Calculated properties

r2SCAN run on TiNbSiGe in Pmm2, +2% (001) biaxial strain finished: cell volume per atom = 16.2 Å3/atom
SevenNet-0 (machine-learned potential) run on WRe7 in Pmmm finished: cell volume per atom = 15.2 Å3/atom